Simulation summary

InAlSe2S (Cc) was studied in r2SCAN+rVV10, where its ρ equals 4.40 g cm⁻³, its energy relative to competing phases equals 18 meV/atom and its cohesive energy E_c equals 3.88 eV/atom. Within r2SCAN, VWN3 (P21/c) is found to have a ρ of 9.43 g cm⁻³, an energy relative to competing phases of 49 meV/atom, a cohesive energy E_c of 6.18 eV/atom and a density of states at the Fermi level of 0.22 per eV per atom. CaMgFeTe3 (P-1) was studied in r2SCAN, where its ρ equals 4.47 g cm⁻³, its energy relative to competing phases equals 43 meV/atom, its cohesive energy E_c equals 3.54 eV/atom and its density of states at the Fermi level equals 0.18 per eV per atom. Within r2SCAN+rVV10, ScWP2 (P63/mmc) is found to have a ρ of 7.41 g cm⁻³, an energy relative to competing phases of 307 meV/atom, a cohesive energy E_c of 5.69 eV/atom and a density of states at the Fermi level of 0.71 per eV per atom. Pd4Te3 (I-43d) was studied in r2SCAN, where its ρ equals 9.56 g cm⁻³, its energy relative to competing phases equals 156 meV/atom, its cohesive energy E_c equals 3.55 eV/atom and its density of states at the Fermi level equals 0.62 per eV per atom. Within r2SCAN, RuCu (Pmma) is found to have a ρ of 10.84 g cm⁻³, an energy relative to competing phases of 31 meV/atom, a cohesive energy E_c of 5.06 eV/atom and a density of states at the Fermi level of 0.57 per eV per atom. Ir2VO7 (P21/c) was studied in r2SCAN+rVV10, where its ρ equals 8.76 g cm⁻³, its energy relative to competing phases equals 44 meV/atom, its cohesive energy E_c equals 5.44 eV/atom and its density of states at the Fermi level equals 0.39 per eV per atom. Within r2SCAN, InMoO3 (P21/c) is found to have a ρ of 6.25 g cm⁻³, an energy relative to competing phases of 77 meV/atom, a cohesive energy E_c of 5.12 eV/atom and a density of states at the Fermi level of 0.11 per eV per atom. CdTe (R-3) was studied in r2SCAN+rVV10, where its ρ equals 5.07 g cm⁻³, its energy relative to competing phases equals 110 meV/atom and its cohesive energy E_c equals 2.31 eV/atom. Measurements on CdTe (cubic, F-43m) find a density of 5.87 g/cm³ (300 K). Measurements on CdTe (β, F-43m) find a cohesive energy of 2.08 eV per atom (298 K). Within SCAN, BiRhO3 (Cmcm) is found to have a ρ of 9.84 g cm⁻³. MoO2Cl (Cm) was studied in r2SCAN+rVV10, where its ρ equals 4.08 g cm⁻³, its energy relative to competing phases equals 156 meV/atom, its cohesive energy E_c equals 4.94 eV/atom and its density of states at the Fermi level equals 0.29 per eV per atom. trirutile NiTa2O6 was studied in r2SCAN+U, where its ρ equals 8.41 g cm⁻³. CuHgPCl (P21/c) was studied in r2SCAN+rVV10, where its ρ equals 6.51 g cm⁻³, its energy relative to competing phases equals 136 meV/atom, its cohesive energy E_c equals 2.74 eV/atom and its density of states at the Fermi level equals 0.02 per eV per atom. ZnBeSe2 (P-4m2) was studied in r2SCAN+rVV10, where its ρ equals 4.90 g cm⁻³, its energy relative to competing phases equals 28 meV/atom and its cohesive energy E_c equals 3.60 eV/atom. Within r2SCAN+rVV10, Bi2Se3 (P21/m) is found to have a ρ of 7.12 g cm⁻³, an energy relative to competing phases of 13 meV/atom and a cohesive energy E_c of 3.07 eV/atom. As measured, Bi2Se3 (R-3m) has a cohesive energy of 2.62 eV per atom (heats of formation). As measured, Bi2Se3 (hexagonal, R-3m) has a density of 7.5 g/cm³ (298 K). Within r2SCAN+U, CrRuSbO6 (P42nm) is found to have a ρ of 6.37 g cm⁻³ and an energy relative to competing phases of 6 meV/atom. Within r2SCAN, RbCoO2 (Pna21) is found to have a ρ of 4.48 g cm⁻³ and a cohesive energy E_c of 4.21 eV/atom. Measurements on RbCoO2 (orthorhombic, Pbca) find a density of 4.46 g/cm³ (powder, directly measured, not X-ray density). Ca4SnO5 (P21/m) was studied in r2SCAN, where its ρ equals 3.95 g cm⁻³, its energy relative to competing phases equals 65 meV/atom, its cohesive energy E_c equals 5.40 eV/atom and its density of states at the Fermi level equals 0.02 per eV per atom. Ag2PtMoTe6 (P3) was studied in r2SCAN+rVV10, where its ρ equals 8.20 g cm⁻³, its energy relative to competing phases equals 38 meV/atom, its cohesive energy E_c equals 3.56 eV/atom and its density of states at the Fermi level equals 0.34 per eV per atom. Cs2Te (Fm-3m) was studied in r2SCAN+rVV10, where its ρ equals 3.76 g cm⁻³, its energy relative to competing phases equals 20 meV/atom and its cohesive energy E_c equals 2.59 eV/atom. Experimentally, Cs2Te (Pnma) has a density of 4.3 g/cm³ (pycnometric). KTi(CN2)2 (P-3m1) was studied in r2SCAN, where its ρ equals 2.66 g cm⁻³, its energy relative to competing phases equals 161 meV/atom and its cohesive energy E_c equals 5.52 eV/atom. Within r2SCAN+U, PrEuTiO4 (Pc) is found to have a ρ of 6.89 g cm⁻³, an energy relative to competing phases of 53 meV/atom and a density of states at the Fermi level of 0.15 per eV per atom. Within r2SCAN, SmFe4Al8 (P1) is found to have a ρ of 5.03 g cm⁻³, an energy relative to competing phases of 36 meV/atom and a density of states at the Fermi level of 0.44 per eV per atom. Within r2SCAN+rVV10, Cu2VS2 (P63/mmc) is found to have a ρ of 5.77 g cm⁻³, an energy relative to competing phases of 294 meV/atom, a cohesive energy E_c of 4.32 eV/atom and a density of states at the Fermi level of 0.23 per eV per atom.